r2SCAN+rVV10 gives C8H10Br2CdN6O2 [P-1, triclinic] an effective mass mn* for electrons 7° away from [10−1] of 5.0 mₑ, an electron effective mass along a direction 20° from [100] of 10 mₑ and an electron effective mass at 8° from the normal to the ac plane of 18 mₑ.
r2SCAN+rVV10 gives CsSeH (cesium hydroselenide) [P21/m, monoclinic] a conduction-band effective mass along a of 0.19 mₑ, a conduction-band effective mass normal to the (001) plane of 1.1 mₑ and a me* along b of 1.1 mₑ.
r2SCAN+rVV10 gives Rb2PmSmTe4 [P2/m, monoclinic] a conduction-band effective mass at 2° from the normal to the (001) plane of 0.73 mₑ and an effective mass of electrons in the plane perpendicular to that direction of 0.43 mₑ.
r2SCAN+rVV10 predicts that Rb2In2As2O [C2/m, monoclinic] has a me* along b of 0.16 mₑ, an electron effective mass at 10° from the normal to the bc plane of 0.17 mₑ and an electron effective mass at 10° from the c axis of 0.21 mₑ.
r2SCAN meta-GGA predicts that YbTcSi2O7 [C2] has a me* along b of 17 mₑ and an effective mass mn* for electrons 19° away from [101] of 22 mₑ.
r2SCAN+rVV10 predicts that Nb2SiTe4 [P21/c] has an electron effective mass along a direction 3° from [100] of 0.28 mₑ, a me* along b of 0.39 mₑ and a conduction-band effective mass at 3° from the normal to the (001) plane of 1.6 mₑ.
r2SCAN+rVV10 gives CdAsBr [P21/m, monoclinic] a me* along b of 0.13 mₑ, a conduction-band effective mass at 3° from the normal to the (001) plane of 0.39 mₑ and an electron effective mass along a direction 3° from [100] of 1.1 mₑ.
r2SCAN meta-GGA gives Si(PO4)(OH) [C2/c, monoclinic] an electron effective mass at 4° from the c axis of 0.47 mₑ, an electron effective mass at 4° from the normal to the bc plane of 0.49 mₑ and a me* along b of 0.51 mₑ.